When AuScSi (P$\bar{6}$m2, #187) is calculated with r2SCAN+rVV10, the ρ is 8.54 g/cm³, the energy relative to competing phases is -59 meV atom⁻¹, the cohesive energy is 5.09 eV atom⁻¹ and the DOS at E$_{F}$ is 0.12 per eV per atom.
We ran DFT (PBEsol) on Ni$_{3}$Se$_{8}$ (R$\bar{3}$, #148) and found that its ρ is 6.87 g/cm³, its energy relative to competing phases is 33 meV atom⁻¹ and its DOS at E$_{F}$ is 0.49 per eV per atom.